Simulation summary

When BaCo2(PO4)2 (P21/c) is calculated with r²SCAN+U, the absolute value of the nuclear quadrupole coupling constant of cobalt is 62.2 MHz, the highest nuclear quadrupole resonance frequency of cobalt is 13.3 MHz, the EFG Vzz (P) is 1.84 ×10²¹ V/m² and the electric field gradient asymmetry η at the phosphorus nucleus is 0.90. When Mg2PdH4 (No. 15) is calculated with DFT (r2SCAN), the me* (5° from c*) is 0.35 m_e, the me* (5° from [100]) is 0.61 m_e and the electron mass parallel to the b-axis is 2.7 m_e.